Calculated properties

compound & symmetry & functional & remark & mixing energy relative to Zr$_4$Au$_4$AlGa$_3$ and Zr$_4$Cu$_4$AlGa$_3$ in the P-43m structure [meV/atom] \\
\hline
Ga$_3$AlAu$_2$Cu$_2$Zr$_4$ & Cmm2, no. 35 & LDA & doubtful: it includes the strain energy of another functional's geometry & 15.26 \\